Calculated properties

GGA-PBE gives anti-CdI2-type Ti₂O a lattice parameter a of 2.979 Å, a lattice constant c of 4.804 Å, a theoretical density of 5.024 g/cc, an avg. NN distance rNN of 2.143 Å and a minimum nearest-neighbour distance of 2.143 Å. Experimentally, it has a = 2.96 Å (anti-CdI2 type, 298 K) and a density of 5 g/cm³ (hexagonal, X-ray density).